With ωB97M-V/SMD//B3LYP-D4, we obtain for the aqueous cleavage of the Si-N bond of Si(NH2)3-NHSiH3 (a cluster model of silicon nitride) by H2O2 (keeping its O-O bond) (3 additional explicit H₂O, etchant at 1 mol L⁻¹, associative reaction path) (remark: this method missed its lab check; ωB97M-V's Si-N barriers are far below those from measured etch rates) a gas-phase electronic energy component of the Gibbs free energy of activation at 25 °C of -29.3 kJ/mol, a continuum solvation correction ΔΔG_solv to the free-energy barrier at 25 °C of 25.7 kJ/mol, a contribution of the zero-point energy change to the free energy of activation at 25 °C of 6.7 kJ/mol, a thermal enthalpy term in the activation free energy at 25 °C of -0.3 kJ/mol and a −TΔ‡S (25 °C) of 51.7 kJ/mol. With ωB97M-V/SMD//B3LYP-D4, we obtain for the aqueous cleavage of the Si-Si bond of SiH(OH)-SiH2 in the ring SiH(OH)(SiH2)4 (a cluster model of amorphous silicon) by OH⁻ (reactants plus 3 explicit H2O, etchant conc. 1 M, direct non-adduct route) (remark: this method missed its lab check; a lower path may exist) a gas-phase electronic energy component of the Gibbs free energy of activation at 25 °C of 90.7 kJ/mol, a continuum solvation correction ΔΔG_solv to the free-energy barrier at 25 °C of -11.9 kJ/mol, a contribution of the zero-point energy change to the free energy of activation at 25 °C of -5.9 kJ/mol, a thermal enthalpy term in the activation free energy at 25 °C of -2.7 kJ/mol and a −TΔ‡S (25 °C) of 5.1 kJ/mol. With ωB97M-V/SMD//B3LYP-D4, we obtain for the aqueous oxidation of the Ge-H bond of GeH(GeH3)2-H (a cluster model of germanium) by H2O2 with H3O⁺ (one-step oxidation by 1 molar preassociated etchant with 3 added explicit waters) (remark: this method missed its lab check; ωB97M-V's barriers for Ge and SiGe are far above those from measured etch rates) a gas-phase electronic energy component of the Gibbs free energy of activation at 25 °C of 26.0 kJ/mol, a continuum solvation correction ΔΔG_solv to the free-energy barrier at 25 °C of 53.5 kJ/mol, a contribution of the zero-point energy change to the free energy of activation at 25 °C of -5.0 kJ/mol, a thermal enthalpy term in the activation free energy at 25 °C of 2.2 kJ/mol and a −TΔ‡S (25 °C) of 47.1 kJ/mol. Calculations on H₃O⁺-mediated Y–O bond hydrolysis in YCl₂(H₂O)–OY(OH)₂(H₂O) (Y₂O₃ cluster model) in aqueous solution (explicit solvation by 3 extra waters, 1 molar etchant, hydrolytic mechanism) with ωB97M-V/SMD//B3LYP-D4 (remark: this method missed its lab check; the metal has fewer neighbors than in many solids, so may react far more easily than its film; the metal may hold too few waters; ωB97M-V's barriers on metals are below measured ones; forms with a further bridge, which can be much lower, were left out) yield a gas-phase electronic energy component of the Gibbs free energy of activation at 25 °C of 41.1 kJ/mol, a continuum solvation correction ΔΔG_solv to the free-energy barrier at 25 °C of 11.0 kJ/mol, a contribution of the zero-point energy change to the free energy of activation at 25 °C of 0.7 kJ/mol, a thermal enthalpy term in the activation free energy at 25 °C of -5.5 kJ/mol and a −TΔ‡S (25 °C) of 11.9 kJ/mol.